Simulation summary

Sr₂ZnSe₂F₂ (space group P4̄m2, tetragonal) by RS-DDH → calculated smallest valence-to-conduction band gap at the same k-point 3.653 eV
LaSc₂H₃At₆ (space group Cm, monoclinic) by HSE06+D3(BJ) → calculated smallest valence-to-conduction band gap at the same k-point 2.936 eV, GH 18.68 GPa, VRH-averaged elastic modulus E 47.29 GPa, Poisson's ratio νH in the Hill approximation 0.265